Simulation summary

## nitrogen on oxygen's site with extra fluorine near the interface of amorphous SiO2 on amorphous InGaZnO4, model 2, 1.5 Å from interface 1 on the amorphous InGaZnO4 side
r2SCAN results
remark: one site in one model; a metastable level in HSE06; the glass itself may hold the carrier; includes a wider rearrangement of the stack; the same calculation in HSE06 missed its lab check
+2/+1 trap level above the valence band edge of amorphous InGaZnO4: 1.06 eV
+1/0 trap level above the valence band edge of amorphous InGaZnO4: 0.59 eV